{"compound": "15R-ZnS", "method": "r²SCAN", "shear modulus [GPa]": 36, "modulus of elasticity [GPa]": 93, "experimental value": "ZnS (phase not stated): Young's modulus 75 GPa (single crystal); ZnS (sphalerite, F-43m): shear modulus 31.5 GPa (298 K, isotropic average)"}
{"compound": "β-TiCl3", "space_group": "P63/mcm", "method": "r²SCAN+U+rVV10", "shear modulus [GPa]": 9, "modulus of elasticity [GPa]": 23}
{"compound": "ScWC2", "space_group": "P63/mmc", "method": "r²SCAN", "shear modulus [GPa]": 60, "modulus of elasticity [GPa]": 167}
{"compound": "Sr6NiIn2", "space_group": "P-62m", "method": "r²SCAN", "shear modulus [GPa]": 9, "modulus of elasticity [GPa]": 23}